Simulation summary

Calculations on the thermal ALD recipe for Al3Sc that doses Sc(acac)3 first, Al(CH3)2Cl second and H2 last onto (111)-oriented, Al/Sc-terminated Al3Sc (doses: 10 Pa for 2 s then 100 Pa for 10 s then 100 Pa for 10 s, with 5 s purges, acac: acetylacetonate) with a mean-field microkinetic model on optB88-vdW//rev-vdW-DF2 (worse than guessing on published processes) (remark: this model missed its lab check; the model has no sink for the precursor's carbon, so any that stays limits growth; saturation is unsure, as dense layers rebuild the surface; no growth of Al3Sc, with solid Sc2O3 favoured; that may be false, as this functional puts deposition too far uphill; the co-reactant alone keeps depositing its own metal; not yet steady) yield a net Al growth per cycle (300 °C) of -0.091 atoms/nm² and a net Sc growth per cycle (300 °C) of -0.030 atoms/nm². With a mean-field microkinetic model on optB88-vdW//rev-vdW-DF2 (worse than guessing on published processes), we obtain for thermal ALD of RhAl on Al/Rh-terminated RhAl(110) from Rh(CH2CHCH2)3, then Al(CH3)2Cl, then H2 (doses: 10 Pa for 2 s then 100 Pa for 10 s then 100 Pa for 10 s, with 5 s purges) (remark: this model missed its lab check; the model has no sink for the precursor's carbon, so any that stays limits growth; no growth of RhAl, with solid C favoured; that may be false, as this functional puts deposition too far uphill; not yet steady) a net Al growth per cycle (100 °C) of 0.047 atoms/nm² and a net Rh growth per cycle (100 °C) of 0.047 atoms/nm².